Task: estimate the CCSD(T) with measured sublimation enthalpies result for the reaction Pt(acac)2(g) + Si2H6(g) → Pt(s) + 2 SiH3OC(CH3)(CHC(CH3)(O))(g) (acac: acetylacetonate).
Answer: change in enthalpy on reaction, ΔH, at 298 K -2.40 eV

Q: What does ωB97M-V with measured sublimation enthalpies give for the reaction Ni(CH2CHCH2)Cp(g) + 77/10 O2(g) → Ni(s) + 37/5 CO2(g) + 3/5 CO(g) + 5 H2(g) (remark: this method missed its lab check)?
A: The change in enthalpy on reaction, ΔH, at 298 K is -33.09 eV.